DFT results

orthorhombic OsFeNbTaSb$_2$ (space group Pmm2), (100) surface, NM calculation by DFT-r2SCAN → surface energy 2.27 J/m2
cubic Pd$_6$TeS$_8$ (space group Fm-3m), (311) surface by r2SCAN+rVV10 → surface energy 0.71 J/m2